DFT results

| Formula | Space group | System | Method | Remark | Result |
|---|---|---|---|---|---|
| MoNbTa2Se8 | Imm2 | - | optB88-vdW | doubtful | average DOS within approximately ±0.4 eV of the Fermi level 0.585 states/eV per atom |
| NaLiVO2 | Cm | -0.75% uniaxial strain along [010] | DFT (PBE) | - | average DOS within approximately ±0.4 eV of the Fermi level 0.436 states/eV per atom; maximum site-projected spin moment 1.775 μ_B; ΔE vs. the undeformed cell 0.426 meV/atom; stress along the uniaxial loading direction (positive for tension) -1.268 GPa |
| orthorhombic dicobalt silicide | - | - | r2SCAN meta-GGA | - | average DOS within approximately ±0.4 eV of the Fermi level 0.663 states/eV per atom; spin polarization ratio near the Fermi energy -30.26 %; maximum site-projected spin moment 1.040 μ_B |
| V2TaNbO8 | Pm | no spin | r2SCAN+rVV10 | - | average DOS within approximately ±0.4 eV of the Fermi level 0.698 states/eV per atom |
| Sn3In5Cu3Sb | Amm2 | cell parameters taken from Au3In5Sn3Sb | DFT-LDA | - | average DOS within approximately ±0.4 eV of the Fermi level 0.430 states/eV per atom |
| Ge3NbSe8 | Pm-3m | at 4.5 GPa | RPBE | - | average DOS within approximately ±0.4 eV of the Fermi level 0.612 states/eV per atom |
| Ge3Si5C4 | Pm | - | DFT-LDA | - | average DOS within approximately ±0.4 eV of the Fermi level 0.176 states/eV per atom |
| CoMnS | P-43m | - | BLYP | - | average DOS within approximately ±0.4 eV of the Fermi level 0.768 states/eV per atom; spin polarization ratio near the Fermi energy 34.57 %; maximum site-projected spin moment 3.578 μ_B |
| Si3C2Ge | P63mc | - | DFT-LDA | - | average DOS within approximately ±0.4 eV of the Fermi level 0.237 states/eV per atom |
| InCuSiO4 | I212121 | - | rev-vdW-DF2 | - | average DOS within approximately ±0.4 eV of the Fermi level 0.504 states/eV per atom |
| AgCuAsS3 | Cc | - | DFT (PBE) | doubtful | average DOS within approximately ±0.4 eV of the Fermi level 0.581 states/eV per atom |
| MoNbN2 | Cm | -2% (001) biaxial strain | DFT (PBEsol) | - | average DOS within approximately ±0.4 eV of the Fermi level 0.371 states/eV per atom; ΔE vs. the undeformed cell 20.35 meV/atom; average in-plane stress (tensile positive) -16.01 GPa |
| Sn3V2S8Se2 | P3m1 | -3% (0001) biaxial strain | PBE+D3(BJ) | - | average DOS within approximately ±0.4 eV of the Fermi level 0.364 states/eV per atom; spin polarization ratio near the Fermi energy 63.72 %; maximum site-projected spin moment 1.160 μ_B; ΔE vs. the undeformed cell 16.88 meV/atom; average in-plane stress (tensile positive) -4.782 GPa |
| Sn2Si4C5Ge | Cm | - | optB86b-vdW | - | average DOS within approximately ±0.4 eV of the Fermi level 0.081 states/eV per atom |
| VNb2HfO8 | Cmmm | uniaxially strained by -0.8% along [001] | DFT (PBEsol) | doubtful: the average over energy may be far from the value at the Fermi level itself, and can even change the other way | average DOS within approximately ±0.4 eV of the Fermi level 0.402 states/eV per atom |
| Ge (germanium) | C2/m | - | DFT (PBEsol) | - | average DOS within approximately ±0.4 eV of the Fermi level 0.438 states/eV per atom; energy relative to the diamond cubic phase 251.8 meV/atom |
| Nb2C | Pnma | +1.6% uniaxial strain along [010], other dimensions held | DFT (PBE) | - | average DOS within approximately ±0.4 eV of the Fermi level 0.473 states/eV per atom |
| Ga8Ca3 | Immm | -1% (001) biaxial strain | PBE+D3 | - | average DOS within approximately ±0.4 eV of the Fermi level 0.347 states/eV per atom |
| Nb2Ti3ZrN6 | P4/mmm | uniaxially strained by +4.5% along [100] | DFT-LDA | - | average DOS within approximately ±0.4 eV of the Fermi level 0.466 states/eV per atom |
| Al3Zr3C5 | P63/mmc | +3% [0001] uniaxial strain, lateral dimensions fixed | r2SCAN meta-GGA | - | average DOS within approximately ±0.4 eV of the Fermi level 0.088 states/eV per atom; ΔE vs. the undeformed cell 12.31 meV/atom; stress along the uniaxial loading direction (positive for tension) 10.41 GPa |
| Co7Ta4Ge6 | Im-3m | - | DFT (PBEsol) | - | average DOS within approximately ±0.4 eV of the Fermi level 0.790 states/eV per atom; spin polarization ratio near the Fermi energy 18.73 %; maximum site-projected spin moment 0.588 μ_B |
| Sn4Au3InCu4 | P4mm | +1.6% (001) biaxial strain | DFT (PBE) | - | average DOS within approximately ±0.4 eV of the Fermi level 0.337 states/eV per atom; average in-plane stress (tensile positive) 1.588 GPa |
| Cu2Cd3MgO6 | P3m1 | +0.8% (0001) biaxial strain | r2SCAN meta-GGA | - | average DOS within approximately ±0.4 eV of the Fermi level 0.267 states/eV per atom; ΔE vs. the undeformed cell 0.530 meV/atom; average in-plane stress (tensile positive) 0.949 GPa |
| Co3NiNb2 | P63/mmc | - | DFT (PBEsol) | - | average DOS within approximately ±0.4 eV of the Fermi level 1.494 states/eV per atom |